Computed values

a learned potential run on amorphous Ge20Ga13Se56.3S10.7 finished: density ρ = 4.051 g cm⁻³, number density = 34.13 atoms/nm³, mean coordination number (MCN) = 2.743
r²SCAN with HSE06's shift run on amorphous Sn52In37Zn11 oxide (remark: a learned potential made the glass) finished: refractive index n at λ = 633 nm = 2.098